Simulation summary

HSE predicts that orthorhombic Be$_{4}$Se$_{3}$S [Pmn2$_{1}$, #31] (carriers: holes) has a smallest principal hole effective mass (HSE06) of 0.48 m_e, a HSE06 hole effective mass along the heaviest direction of 1.20 m_e, an assured hole density-of-states effective mass (HSE06) of 0.61 m_e, a valence-band N$_{v}$*K* at the HSE06 level of 0.9, an assured hole Fermi surface complexity factor (HSE06) of 0.9 and a smallest HSE06 direct gap between the top two valence bands near the band edge of 0.09 eV.
HSE predicts that orthorhombic Al$_{3}$Si$_{2}$As$_{3}$ [Pmn2$_{1}$, #31] (carriers: holes) has a smallest principal hole effective mass (HSE06) of 0.47 m_e, a HSE06 hole effective mass along the heaviest direction of 0.64 m_e, an assured hole density-of-states effective mass (HSE06) of 0.81 m_e, a valence-band N$_{v}$*K* at the HSE06 level of 1.7, an assured hole Fermi surface complexity factor (HSE06) of 1.7 and a smallest HSE06 direct gap between the top two valence bands near the band edge of 0.02 eV.
HSE gives orthorhombic aluminum arsenide [Pbam, #55] (carriers: holes) a smallest principal hole effective mass (HSE06) of 0.54 m_e, a HSE06 hole effective mass along the heaviest direction of 1.12 m_e, an assured hole density-of-states effective mass (HSE06) of 0.63 m_e, a valence-band N$_{v}$*K* at the HSE06 level of 0.9, an assured hole Fermi surface complexity factor (HSE06) of 0.9 and a smallest HSE06 direct gap between the top two valence bands near the band edge of 0.06 eV.
HSE predicts that Rb3Y3Se4S2 [Cmcm] (carriers: holes) has a smallest principal hole effective mass (HSE06) of 0.50 m_e, a HSE06 hole effective mass along the heaviest direction of 45.31 m_e, an assured hole density-of-states effective mass (HSE06) of 1.51 m_e, a valence-band N$_{v}$*K* at the HSE06 level of 2.6, an assured hole Fermi surface complexity factor (HSE06) of 2.6 and a smallest HSE06 direct gap between the top two valence bands near the band edge of 0.00 eV.